Simulation summary

Compound; Symmetry; System; Theory; Result
Rh₂PdPtO₄; No. 10; -; PBEsol+DMFT; "largest lasting moment of a d shell in the paramagnet 0.157 μB; largest instantaneous moment of a d shell 1.030 μB; mass enhancement of the quasiparticles 1.182"
rock-salt NbC; Fm-3m; Cl substituting for C, 1 in 16; r²SCAN; "lattice constant a 4.533 Å; mean distance from the doped site to its 6 nearest neighbours 2.537 Å; change in volume per atom 3.538 %"